DFT results

1. bare W(110) versus amorphous Si₃N₄ with 4.3 NH₂ and 4.3 NH per nm², initial uptake of HfCl4 after the inhibitor N,N-dimethylaniline (100 Pa; a layer with a one-molecule gap in each cell wherever it stays), precursor pressure of 10 Pa: transition-state theory on optB88-vdW//r2SCAN+rVV10 (no better than guessing on published processes) (remark: r2SCAN+rVV10 missed its lab check on sticking probabilities; first steps on ideal surfaces, not a film's selectivity; one patch of a glass that a learned potential made; the slab has a lower form; this approach missed its lab check on selectivity; uptake on Si3N4 may be too high; uptake on W(110) may be too high) log10 of the ratio of the uptake rate on W(110) to that on Si₃N₄ at 150 °C 0.0, log10 of the ratio of the uptake rate on W(110) to that on Si₃N₄ at 250 °C 0.0, log10 of the ratio of the uptake rate on W(110) to that on Si₃N₄ at 350 °C 0.0